Computed values

* tetragonal Sr₄Mg₃Al intermetallic [P4/mmm, tetragonal], Alᵢ⁰ defect, 32-atom cell: MS-B86bl mean density of states in a window of roughly ±0.4 eV centred on EF 0.723 states/eV per atom
* Ti6VCrMn8 [I4/mmm]: DFT-r2SCAN vt (polycrystal) 3.562 km s⁻¹, elastic-constant Debye temperature TD 511.4 K
* Ge2STe [R3m], (11-20) surface, 8.0 Å film: revTPSS conduction band minimum below the vacuum level 4.05 eV
* cobalt chromium telluride (CoCr₂Te₄), thin (001)-oriented layer, about 12 Å thick (on the ordered crystal's own axes), with Se for the outermost Te: DFT-PBEsol mean density of states in a window of roughly ±0.2 eV centred on EF 0.625 states/eV per atom, spin polarization near the Fermi level 53.15 %, max. atomic spin moment ms 2.986 μ_B
* monoclinic strontium zinc fluoride (SrZn₂F₆) [C2/m, monoclinic], (010) face, 8.0 Å film: DFT-r2SCAN conduction band minimum below the vacuum level 2.46 eV
* monoclinic Sr₂MnZnO₂S₂ [Cm, monoclinic], V_{Mn}⁰ defect, 32-atom cell: DFT-PBEsol (remark: doubtful: the moment doesn't fit the electron count, so bands are partly filled on this k-mesh) total spin moment ms of the cell 3.914 μ_B, max. atomic spin moment ms 3.023 μ_B
* Li2NiCuO4 [P2/m], Pt substituting for Ni, 1 in 4: DFT-HSE06 mean density of states in a window of roughly ±0.4 eV centred on EF 0.115 states/eV per atom
* V2GaC [P63/mmc], (11-20) surface, 5.8 Å film: DFT-r2SCAN mean density of states in a window of roughly ±0.2 eV centred on EF 0.495 states/eV per atom
* orthorhombic gallium tantalum oxide (GaTaO₄) [Pnc2, orthorhombic], (110) face, 8.5 Å film: DFT-r2SCAN E_surf 1.49 J/m^2
* rhombohedral Cr₈Ru₅ intermetallic [R3̄m, rhombohedral], (101̄1) face, 3.9 Å film: DFT-HSE06 calculated band gap 0.00 eV
* monoclinic potassium silver fluoride (KAgF₅) [C2/m, monoclinic], (100) face, 8.5 Å film: DFT-r2SCAN calculated band gap 0.00 eV
* monoclinic Zn₃Cd₃S₂SeTe₃ [Cm, monoclinic]: rSCAN (remark: doubtful: it includes the strain energy of another functional's geometry) E_f -0.67 eV per atom
* WPt₂Ni intermetallic, thin (100)-oriented layer, about 10 Å thick ({110} on the underlying tetragonal axes): GAM mean density of states in a window of roughly ±0.2 eV centred on EF 0.764 states/eV per atom
* cubic cadmium oxide (CdO) [Pm3̄n, cubic], V_{Cd}⁰ defect, 24-atom cell: DFT-PBEsol total spin moment ms of the cell 2 μ_B, max. atomic spin moment ms 0.246 μ_B
* trigonal potassium copper cobalt hydride (K₂CuCoH₆) [P3̄m1, trigonal], (112̄0) face, 8.3 Å film: DFT-r2SCAN conduction band minimum below the vacuum level 2.24 eV
* tetragonal CeRu₄Sn₆ intermetallic [I4̄2m, tetragonal]: N12 E_f -0.45 eV per atom